Computed values

According to transition-state theory on r2SCAN+rVV10, the reaction O-H* + MoO2Cl2 → O-MoO2Cl* + HCl at a full inhibitor layer of trimethoxy(phenyl)silane (bound by SiPh(OMe)3 + H* → SiC8H11O2* + CH4O; 2.1 per nm²) on a-SiO$_2$ with a surface OH coverage of 4.1 per nm² (1.45 nm² supercell, gas pressure 10 Pa) (remark: not checked against measurements; one patch of a glass that a learned potential made; the slab has a lower form; with estimated vibrations) has an activation energy for reaction out of the adsorbed state from the Arrhenius equation at 400 °C of 0.50 eV, a log10 A (s⁻¹), reaction from the adsorbed state, 400 °C of 13.2, a log10 k$_{fwd}$ (k$_{fwd}$ in s⁻¹, adsorbed reactant) at 400 °C of 9.5, a log10 k$_r$ (reverse reaction, k$_r$ in s⁻¹) at 400 °C of 11.0 and a log10 of the reactive sticking probability at 400 °C of -3.1.